Simulation summary

GaSiSe [R-3m], at 600 K by r2SCAN+rVV10 => median group velocity of heat-carrying phonons along the direction of highest thermal conductivity 2.1 km s⁻¹, median relaxation time τ of the heat carriers in the direction of maximum thermal conductivity 31 ps
LaYSe₃ [Pnma], at 300 K by r2SCAN+rVV10 => median vg (heat carriers, lowest-κ direction) 1.7 km s⁻¹, κ-weighted median phonon lifetime for transport along the least conductive direction 8.9 ps
manganese bismuth telluride [R-3m], at 300 K by r2SCAN+rVV10 => median vg (heat carriers, lowest-κ direction) 0.73 km s⁻¹, κ-weighted median phonon lifetime for transport along the least conductive direction 50 ps
Sr3In2P4 [Pnnm], at 600 K by r2SCAN+rVV10 => median vg (heat carriers, lowest-κ direction) 1.6 km s⁻¹, κ-weighted median phonon lifetime for transport along the least conductive direction 7.4 ps
nickel metasilicate [C2/c], at 600 K by r2SCAN+U => median group velocity of heat-carrying phonons along the direction of highest thermal conductivity 2.8 km s⁻¹, median relaxation time τ of the heat carriers in the direction of maximum thermal conductivity 1.1 ps
YBi2O4I [P4/mmm], at 300 K by r²SCAN => median vg (heat carriers, lowest-κ direction) 1.3 km s⁻¹, κ-weighted median phonon lifetime for transport along the least conductive direction 35 ps
NaCrSeS [R3m], at 600 K by r²SCAN => median vg (heat carriers, lowest-κ direction) 1.7 km s⁻¹, κ-weighted median phonon lifetime for transport along the least conductive direction 5.2 ps
CsIn₇S₉ [Pmmn], at 600 K by r2SCAN+rVV10 => median vg (heat carriers, lowest-κ direction) 0.97 km s⁻¹, κ-weighted median phonon lifetime for transport along the least conductive direction 6.5 ps